Formula & Space group & Functional & Tl 6s PDOS per atom integrated over occupied states & Normalized first moment of the occupied Tl 6s projected density of states about E_F [eV] & Tl 6p PDOS per atom integrated over occupied states & Cr 3d PDOS per atom integrated over occupied states & Normalized first moment of the occupied Cr 3d projected density of states about E_F [eV] & Zr 4d PDOS per atom integrated over occupied states \\
\hline
monoclinic Tl₃Cr₂ZrSe₆ & No. 12 & r2SCAN+rVV10 & 1.8 & -5.87 & 1.1 & 4.7 & -2.82 & 2.6 \\